Calculated properties

| Compound | Space group | System | Functional | Result |
|---|---|---|---|---|
| CrCa3N3 | P63/m, no. 176 | under 5 GPa | LDA | largest on-site spin moment 0.005 μ_B |
| SnInSr | P63/mmc, no. 194 | - | PBEsol | incompressibility 37 GPa |
| TiSiO4 | I-4, no. 82 | - | PBE | hole conductivity effective mass (directional harmonic mean) 1.661 m_0; shear modulus (VRH average) 25.69 GPa; E_Hill 71.23 GPa; C11 143.6 GPa; C12 75.29 GPa |
| Ta2Sr2O7 | Fd-3m, no. 227 | - | revPBE | electron effective mass 0.75 m_0 |